compound; case; theory; remark; ground-state IAO charge of Al [e]
non-crystalline Al2O3 layer over a non-crystalline In3GaZn2O8 underlayer; "Al atom (bonded to 4 O at 1.73 to 1.85 Å; 2.1 Å from the defect's centre; 5.1 Å into the amorphous Al2O3 from the interface) at an O vacancy (charge +2; 5.2 Å into the amorphous Al2O3 from the interface) in a stack"; HSE06; "one small model of the interface; includes a wider rearrangement of the stack"; 1.36